Simulation summary

Within r2SCAN with HSE06 band edges, tin on the silicon site in quartz (silicon(IV) oxide) in No. 154 (under the most favourable growth conditions for the dopant, Δμ_Sn = 0 eV and Δμ_Si = -3.45 eV relative to the elemental phases) (remark: not converged with the cell's size; not checked against measurements) is found to have a formation energy in the 0 charge state with the Fermi level at the valence band maximum of 1.62 eV, a formation energy in the -1 charge state with the Fermi level at the valence band maximum of 7.73 eV, a formation energy in the -2 charge state with the Fermi level at the valence band maximum of 13.99 eV and a defect formation energy at mid-gap of 1.62 eV. Phosphorus on the tin site in rutile tin(IV) oxide (under the most favourable growth conditions for the dopant, Δμ_P = -1.86 eV and Δμ_Sn = -0.3 eV relative to the elemental phases) was studied in r2SCAN with HSE06 band edges (remark: not checked against measurements), where its formation energy in the +1 charge state with the Fermi level at the valence band maximum equals 0.40 eV and its defect formation energy at mid-gap equals 1.83 eV. An interstitial iron atom in 2H-tungsten(IV) sulfide in No. 194 (growth conditions chosen to minimise the dopant's formation energy, Fe chemical potential 0 eV referenced to the element) was studied in r2SCAN+rVV10 with HSE06 band edges (remark: a lower state may be missing; not checked against measurements), where its formation energy in the +2 charge state with the Fermi level at the valence band maximum equals 1.37 eV, its formation energy in the +1 charge state with the Fermi level at the valence band maximum equals 1.27 eV, its formation energy in the 0 charge state with the Fermi level at the valence band maximum equals 2.17 eV, its formation energy in the -1 charge state with the Fermi level at the valence band maximum equals 3.55 eV, its formation energy in the -2 charge state with the Fermi level at the valence band maximum equals 5.01 eV and its defect formation energy at mid-gap equals 2.06 eV. Within r2SCAN with HSE06 band edges, interstitial Co in ZrO2 in Pca21 (in the growth that favours it most, with chemical potentials relative to the elements of 0 eV for Co) (remark: a lower state may be missing; not checked against measurements) is found to have a formation energy in the +4 charge state with the Fermi level at the valence band maximum of -5.28 eV, a formation energy in the +3 charge state with the Fermi level at the valence band maximum of -4.74 eV, a formation energy in the +2 charge state with the Fermi level at the valence band maximum of -2.80 eV, a formation energy in the +1 charge state with the Fermi level at the valence band maximum of -0.22 eV, a formation energy in the 0 charge state with the Fermi level at the valence band maximum of 3.59 eV and a formation energy in the -1 charge state with the Fermi level at the valence band maximum of 8.26 eV. Within r2SCAN+rVV10 with HSE06 band edges, lanthanum on the germanium site in cristobalite-like germanium(IV) selenide in No. 122 (under the most favourable growth conditions for the dopant, Δμ_La = -5.53 eV and Δμ_Ge = -0.32 eV relative to the elemental phases) (remark: not converged with the cell's size; not checked against measurements) is found to have a formation energy in the +1 charge state with the Fermi level at the valence band maximum of 2.28 eV, a formation energy in the -1 charge state with the Fermi level at the valence band maximum of 3.62 eV and a defect formation energy at mid-gap of 2.44 eV. Si on Hf's site in monoclinic HfO2 in P21/c (in the growth that favours it most, with chemical potentials relative to the elements of 0 eV for Si and -2.11 eV for Hf) was studied in r2SCAN with HSE06 band edges + a polaron self-interaction correction (remark: not checked against measurements), where its formation energy in the +1 charge state with the Fermi level at the valence band maximum equals 1.83 eV. Bromine on the selenium site in 2H-tungsten(IV) selenide (atoms exchanged with reservoirs of the pure elements) was studied in HSE06 hybrid DFT (remark: not converged with the cell's size; not checked against measurements), where its formation energy in the 0 charge state with the Fermi level at the valence band maximum equals 2.01 eV. Zr on Cu's site in Cu2O in Pn-3m (in the growth that favours it most, with chemical potentials relative to the elements of -8.1 eV for Zr and 0 eV for Cu) was studied in r2SCAN with HSE06 band edges (remark: not checked against measurements), where its formation energy in the +2 charge state with the Fermi level at the valence band maximum equals 4.41 eV, its formation energy in the +1 charge state with the Fermi level at the valence band maximum equals 5.06 eV and its defect formation energy at mid-gap equals 6.08 eV. Within HSE06 hybrid DFT, Si on O's site in HfZrO4 in P21 (an ordered alloy, on the 2a site with 2 Zr + 1 Hf + 1 O neighbours at a mean 2.21 Å, with the pure elements as reservoirs) (remark: not checked against measurements) is found to have a formation energy in the +2 charge state with the Fermi level at the valence band maximum of 2.23 eV, a formation energy in the +1 charge state with the Fermi level at the valence band maximum of 6.20 eV, a formation energy in the 0 charge state with the Fermi level at the valence band maximum of 10.19 eV and a formation energy in the -2 charge state with the Fermi level at the valence band maximum of 19.46 eV. Within r2SCAN with HSE06 band edges + a polaron self-interaction correction, zinc on the gallium site in beta-gallium sesquioxide in No. 12 (4i site, CN = 4 (O), d_avg = 1.85 Å, optimal growth limit for incorporation, with μ_Zn − μ_Zn(elemental) = -2.56 eV and μ_Ga − μ_Ga(elemental) = -3.57 eV) (remark: not checked against measurements) is found to have a formation energy in the 0 charge state with the Fermi level at the valence band maximum of 2.09 eV. An interstitial tungsten atom in carbon in No. 227 (growth conditions chosen to minimise the dopant's formation energy, W chemical potential -0.46 eV referenced to the element) was studied in r2SCAN with HSE06 band edges (remark: a lower state may be missing; an unsure finite-size correction; not checked against measurements), where its formation energy in the +2 charge state with the Fermi level at the valence band maximum equals 19.99 eV. Sodium on the indium site in ordered In0.75Al0.25As in No. 215 (alloy with ordered site occupancies, growth conditions best suited to forming the defect, μ_Na − μ_Na(elemental) = -0.9 eV, μ_In − μ_In(elemental) = -0.6 eV) was studied in r2SCAN+rVV10 with HSE06 band edges (remark: not checked against measurements), where its formation energy in the +2 charge state with the Fermi level at the valence band maximum equals 2.75 eV, its formation energy in the 0 charge state with the Fermi level at the valence band maximum equals 2.58 eV, its formation energy in the -1 charge state with the Fermi level at the valence band maximum equals 2.75 eV, its formation energy in the -2 charge state with the Fermi level at the valence band maximum equals 3.32 eV and its defect formation energy at mid-gap equals 2.23 eV. Arsenic on the aluminum site in normal spinel magnesium aluminium oxide (under the most favourable growth conditions for the dopant, Δμ_As = 0 eV and Δμ_Al = -5 eV relative to the elemental phases) was studied in r2SCAN with HSE06 band edges (remark: not checked against measurements), where its formation energy in the +2 charge state with the Fermi level at the valence band maximum equals -4.66 eV, its formation energy in the +1 charge state with the Fermi level at the valence band maximum equals -0.85 eV, its formation energy in the 0 charge state with the Fermi level at the valence band maximum equals 2.51 eV, its formation energy in the -1 charge state with the Fermi level at the valence band maximum equals 8.75 eV, its formation energy in the -2 charge state with the Fermi level at the valence band maximum equals 14.75 eV and its defect formation energy at mid-gap equals 2.51 eV. P on N's site in Ta3N5 in Cmcm (on the 8f site with 4 Ta neighbours at a mean 2.12 Å, with chemical potentials relative to the elements of -0.37 eV for P and -1.02 eV for N) was studied in r2SCAN with HSE06 band edges (remark: an unsure finite-size correction; not checked against measurements), where its formation energy in the +6 charge state with the Fermi level at the valence band maximum equals -6.08 eV. Arsenic on the beryllium site in wurtzite beryllium monoxide in No. 186 (under the most favourable growth conditions for the dopant, Δμ_As = 0 eV and Δμ_Be = -3.85 eV relative to the elemental phases) was studied in r2SCAN with HSE06 band edges (remark: an unsure finite-size correction; not checked against measurements), where its formation energy in the +3 charge state with the Fermi level at the valence band maximum equals -4.32 eV, its formation energy in the +2 charge state with the Fermi level at the valence band maximum equals -1.41 eV, its formation energy in the -3 charge state with the Fermi level at the valence band maximum equals 27.64 eV and its formation energy in the -5 charge state with the Fermi level at the valence band maximum equals 45.34 eV. An interstitial boron atom in GeAsSe in No. 52 (growth conditions chosen to minimise the dopant's formation energy, B chemical potential -0.22 eV referenced to the element) was studied in r2SCAN+rVV10 with HSE06 band edges (remark: a lower state may be missing; not checked against measurements), where its formation energy in the +3 charge state with the Fermi level at the valence band maximum equals 0.97 eV, its formation energy in the +2 charge state with the Fermi level at the valence band maximum equals 1.14 eV, its formation energy in the 0 charge state with the Fermi level at the valence band maximum equals 2.70 eV and its formation energy in the -1 charge state with the Fermi level at the valence band maximum equals 4.07 eV. An interstitial tantalum atom in ordered Sc0.125Al0.875N in No. 8 (ordered phase of the alloy, optimal growth conditions for incorporation, Ta chemical potential -0.43 eV relative to its elemental reference) was studied in r2SCAN with HSE06 band edges (remark: a lower state may be missing; the host itself is unstable; the chemical potentials are unsure; not checked against measurements), where its formation energy in the +2 charge state with the Fermi level at the valence band maximum equals 2.50 eV, its formation energy in the +1 charge state with the Fermi level at the valence band maximum equals 5.99 eV, its formation energy in the 0 charge state with the Fermi level at the valence band maximum equals 10.11 eV, its formation energy in the -2 charge state with the Fermi level at the valence band maximum equals 19.27 eV and its formation energy in the -3 charge state with the Fermi level at the valence band maximum equals 25.16 eV. Germanium on the titanium site in cubic perovskite strontium titanium trioxide (under the most favourable growth conditions for the dopant, Δμ_Ge = 0 eV and Δμ_Ti = -4.68 eV relative to the elemental phases) was studied in r2SCAN with HSE06 band edges (remark: not checked against measurements), where its formation energy in the 0 charge state with the Fermi level at the valence band maximum equals 0.11 eV and its defect formation energy at mid-gap equals 0.11 eV. Within r2SCAN+rVV10 with HSE06 band edges, tungsten on the gallium site in gallium(III) antimonide (under the most favourable growth conditions for the dopant, Δμ_W = 0 eV and Δμ_Ga = -0.42 eV relative to the elemental phases) (remark: an unsure finite-size correction; the defect may not keep this charge in a larger cell; not checked against measurements) is found to have a formation energy in the -2 charge state with the Fermi level at the valence band maximum of 5.52 eV and a formation energy in the -3 charge state with the Fermi level at the valence band maximum of 6.94 eV. Within r2SCAN+rVV10 with HSE06 band edges, ruthenium on the arsenic site in α-diarsenic tritelluride in No. 12 (4i site, CN = 6 (Te), d_avg = 2.87 Å, optimal growth limit for incorporation, with μ_Ru − μ_Ru(elemental) = -1.46 eV and μ_As − μ_As(elemental) = -0.02 eV) (remark: not checked against measurements) is found to have a formation energy in the 0 charge state with the Fermi level at the valence band maximum of 1.12 eV and a formation energy in the -1 charge state with the Fermi level at the valence band maximum of 1.47 eV. Germanium on the selenium site in zinc monoselenide (under the most favourable growth conditions for the dopant, Δμ_Ge = 0 eV and Δμ_Se = -1.7 eV relative to the elemental phases) was studied in r2SCAN with HSE06 band edges + a polaron self-interaction correction (remark: not checked against measurements), where its formation energy in the -1 charge state with the Fermi level at the valence band maximum equals 3.57 eV. Within r2SCAN+rVV10 with HSE06 band edges, ruthenium on the molybdenum site in 3R-moly disulfide in No. 160 (under the most favourable growth conditions for the dopant, Δμ_Ru = -2.21 eV and Δμ_Mo = -2.97 eV relative to the elemental phases) (remark: not checked against measurements) is found to have a formation energy in the +2 charge state with the Fermi level at the valence band maximum of 1.72 eV, a formation energy in the +1 charge state with the Fermi level at the valence band maximum of 1.73 eV, a formation energy in the 0 charge state with the Fermi level at the valence band maximum of 2.26 eV, a formation energy in the -3 charge state with the Fermi level at the valence band maximum of 7.18 eV and a defect formation energy at mid-gap of 2.26 eV. An interstitial phosphorus atom in indium mononitride (at Δμ(P) = -1.29 eV vs. the element) was studied in r2SCAN with HSE06 band edges (remark: an unsure finite-size correction; a lower state may be missing; the guest may have taken a host atom's site; not checked against measurements), where its formation energy in the +5 charge state with the Fermi level at the valence band maximum equals -0.65 eV and its defect formation energy at mid-gap equals 1.04 eV. Boron on the indium site in bixbyite diindium trioxide (24d Wyckoff site, 6 O neighbors at an average of 2.19 Å, most favourable growth conditions, Δμ_B = -2.19 eV and Δμ_In = -0.02 eV relative to the elemental phases) was studied in r2SCAN with HSE06 band edges (remark: an unsure finite-size correction; not checked against measurements), where its formation energy in the +4 charge state with the Fermi level at the valence band maximum equals -0.07 eV.